Computed values

K2B2Se7 in P-1, neutral Se interstitial, 44-atom cell / HSE / calculated widest gap near the Fermi level 2.381 eV / calculated gap between filled and empty levels 2.381 eV
rhombohedral BiCrF6 in #148 / DSH / calculated widest gap near the Fermi level 8.164 eV / calculated gap between filled and empty levels 8.164 eV / largest spin moment on one atom 2.921 μB